When CsSbO3(0001) (R-3, rhombohedral) is calculated with r2SCAN+rVV10, the ionization energy is 3.8 eV. We ran DFT-r2SCAN on RhGeTe (Pbca, orthorhombic) and found that its density ρ is 8.45 g/cm3, its E_compound − E_competing phases is -51 meV atom⁻¹ and its cohesive energy of the solid is 4.38 eV per atom.